DFT results

Compound  Space group  Theory  Remark  Energy of mixing from TiRuAl2 and HfRuAl2 in the F-43m structure [meV/atom]
Hf$_2$TiRu$_3$Al$_6$  Imm2, orthorhombic  PBE0  doubtful: it includes the strain energy of another functional's geometry  -1.932